| Formula | Symmetry | Method | Remark | Result |
|---|---|---|---|---|
| YNbO4 (yttrium niobate) | P2/c | DFT-r2SCAN | - | shortest center-to-vertex distance in the O coordination polyhedron 1.857 Å; maximum distance from O to its first-shell neighbors 1.964 Å |
| TiCoAl2 | P4/mmm | DFT-PBEsol | - | lowest optical phonon frequency at Γ (imaginary shown as negative) 192.3 cm^-1; ρph(300 K) in the ab plane 15.65 μΩ-cm; phonon contribution to the c-axis resistivity at 300 K 17.57 μΩ-cm; electron-phonon interaction constant lambda 0.271; electronic mean free path ℓ at 300 K 6.520 nm |
| SrMg2As2 | C2/m | DFT-r2SCAN | - | cell length a 7.638 Å; lattice constant b 4.411 Å; c lattice constant 7.420 Å; mass density 3.800 g cm⁻³; avg. NN distance rNN 2.779 Å; mean bond length at the Sr site for 6-fold coordination 3.209 Å |
| SnTiSe2Te2 | P2/m | optB88-vdW | without LO-TO splitting | highest optical phonon frequency at Γ 240 cm^-1 |